First-principles data

rev-vdW-DF2 predicts that N2H4 on F-precovered Mo(110) (7.1 F/nm²) (1.12 nm² cell) (remark: the layer rearranges into a higher form than its reference, and a lower one may exist) has a shortest bond from adsorbate N to surface Mo of 2.27 Å, a N-H bond length within the adsorbate of 1.03 Å and a N-N bond length within the adsorbate of 1.47 Å.